First-principles data

1. rhombohedral ZrNb<sub>5</sub>N<sub>6</sub> [R32], +4.5% biaxial strain in the (10-10) plane, other dimensions held: PBEsol energy relative to the unstrained cell 93.75 meV/atom, mean in-plane stress, positive in tension 28.41 GPa
2. hexagonal molybdenum monophosphide [P6<sub>3</sub>/mmc], +1.5% uniaxial strain along [1-100]: PBE energy relative to the unstrained cell 2.674 meV/atom, uniaxial stress, positive in tension 3.889 GPa
3. Ge3Si11 [Imm2], +1.5% uniaxial strain along [100]: PBEsol energy relative to the unstrained cell 2.125 meV/atom, uniaxial stress, positive in tension 2.225 GPa
4. monoclinic Pd<sub>2</sub>Ni<sub>2</sub>SiGe<sub>3</sub> [Pm], -1% biaxial strain in the (001) plane: MACE-MPA-0 (machine-learned potential) energy relative to the unstrained cell 1.644 meV/atom, mean in-plane stress, positive in tension -1.826 GPa
5. tetragonal Pb<sub>4</sub>C<sub>3</sub>Ge [P-4m2], +2% biaxial strain in the (001) plane: r2SCAN (remark: doubtful) energy relative to the unstrained cell 5.370 meV/atom
6. trigonal CdZn<sub>5</sub>S<sub>5</sub>Se [P3m1], -1% biaxial strain in the (11-20) plane: MACE-MPA-0 (machine-learned potential) energy relative to the unstrained cell 1.527 meV/atom, mean in-plane stress, positive in tension -1.124 GPa
7. 2H-carborundum [P6<sub>3</sub>mc], +1% biaxial strain in the (0001) plane: PET-OMAD-S (machine-learned potential) energy relative to the unstrained cell 3.876 meV/atom, mean in-plane stress, positive in tension 5.796 GPa
8. rhombohedral BaFe<sub>2</sub>HfO<sub>6</sub> [R3], -2% biaxial strain in the (10-10) plane: SevenNet-l3i5 (machine-learned potential) energy relative to the unstrained cell 6.515 meV/atom, mean in-plane stress, positive in tension -4.256 GPa
9. wurtzite CdTe [P63mc], +2% biaxial strain in the (11-20) plane, other dimensions held: SevenNet-l3i5+D3(BJ) (machine-learned potential) energy relative to the unstrained cell 7.602 meV/atom, mean in-plane stress, positive in tension 1.673 GPa
10. rhombohedral Cs<sub>6</sub>OCl<sub>4</sub> [R-3c], +2% biaxial strain in the (0001) plane: MACE-MPA-0 (machine-learned potential) energy relative to the unstrained cell 2.408 meV/atom, mean in-plane stress, positive in tension 0.460 GPa
11. trigonal InAlNSb [P3m1], -1% uniaxial strain along [0001]: PET-OMat-S (machine-learned potential) energy relative to the unstrained cell 0.757 meV/atom, uniaxial stress, positive in tension -1.099 GPa
12. phenacite-type germanium(IV) nitride, -1% uniaxial strain along [0001]: PBE energy relative to the unstrained cell 1.498 meV/atom, uniaxial stress, positive in tension -3.650 GPa